Simulation summary

r2SCAN meta-GGA gives the (10-12) surface of Zr3Ti3Cr6Ge5Si (space group P-62m) a surface energy of 2.03 J/m2. r2SCAN+U predicts that Cu5 Mn1 O4 (space group Immm) has a largest atomic moment of 4.01 μB, a magnetisation of 0.29 T and a lead of parallel spins over the best other order of -39 meV per magnetic atom. r2SCAN meta-GGA predicts that the (101) facet of Co5 Cu4 Se8 (space group P4/mmm) has a surface energy of 0.45 J/m2. r2SCAN meta-GGA gives trimanganese carbide (space group Pnma) (remark: the magnetic order is undecided) a largest atomic moment of 2.86 μB, a magnetisation of 0.73 T and a size of the spin polarisation at Fermi level of 18 %. r2SCAN+rVV10 gives Se1 Te2 V3 (space group Cmcm) an energy of formation of -0.75 eV/atom. r2SCAN meta-GGA predicts that Mn1 N2 Ti1 (space group P3m1) has a density of 5.11 g/cm³, an energy above competing phases of 45 meV/atom and a cohesive energy of 5.60 eV/atom. r2SCAN+rVV10 predicts that Br4 H3 Tl1 (space group R3̄c) has an energy of formation of -0.43 eV/atom. r2SCAN meta-GGA gives Hg1 S3 Te1 (space group P1̄) a net moment of 0.00 μB/atom. r2SCAN meta-GGA predicts that the (103) facet of tungsten digermanide (space group Pnma) has a surface energy of 1.75 J/m2. r2SCAN+U gives Al1 Cr1 Cu1 O4 (space group Imma) a net moment of 0.29 μB/atom. r2SCAN meta-GGA predicts that O5 Sc2 W1 (space group Pmm2) has an energy of formation of -2.95 eV/atom. r2SCAN+rVV10 predicts that Cr2 S5 Sn2 (space group P2/c) has an energy of formation of -0.78 eV/atom.